DFT results

Calculations on the band of the Si-O stretch of OH bonded to Hf and Si (mixed with the motion of the slab's own bonds; one mode per cell) at the reacting site before the step O-HfCl3* + N2H4 → O-HfCl2(NHNH2)* + HCl (earlier: HfCl4 binds at O-H and loses Cl as HCl) on α-cristobalite SiO2(101) slab bearing 4.9 single silanols (≡Si-OH) per square nanometer of surface (1.6 nm² cell) with r2SCAN+rVV10 (remark: less sure, as it couples to atoms that were held) yield a relative contribution of the named vibration to the band of 65 %.

Calculations on the band of the bend of NH bonded to two Si (mixed with the wag of NH2 bonded to Si; the lower in wavenumber of 2 such; 9 modes per cell) on NH2/NH-terminated β-Si3N4(0001) (6.0 NH2 nm⁻², 6.0 NH nm⁻²) (1.5 nm² cell) with r2SCAN+rVV10 yield a relative contribution of the named vibration to the band of 76 %.

With r2SCAN+rVV10, we obtain for the band of the bend of GeH bonded to two Si (mixed with the bend of H bonded to Ge and Si; the higher in wavenumber of 2 such; one mode per cell) at the reacting site after the step H* + H* → H2(g) (with both atoms from the first of two neighbouring top atoms that aren't dimerised (SiH-H and GeH-H); each site atom also has an outer H) on H-covered Si(001)-2×1 (2.4 nm² cell) (remark: the product may have lower forms) a relative contribution of the named vibration to the band of 74 %.

Calculations on the band of the umbrella of CH3 bonded to O (mixed with the C-C stretch of CH bonded to two C; one mode per cell) at the reacting site after the step O-H* + Hf(MeCp)2Me(OMe) → O-Hf(MeCp)2(OMe)* + CH4 on α-Al2O3(0001) (hydroxylated, bridging OH: 15.3 nm⁻²) (1.4 nm² cell) with r2SCAN+rVV10 (remark: the product may have lower forms) yield a relative contribution of the named vibration to the band of 49 %.

With r2SCAN+rVV10, we obtain for the band of the torsion of CH3 bonded to N (the lower in wavenumber of 2 such; 4 modes per cell) at the reacting site after the step Hf(NMe2)4 → Hf(NMe2)3* + NMe2* on bare Ru(0001) (1.0 nm² cell) (remark: the product may have lower forms) a relative contribution of the named vibration to the band of 65 %.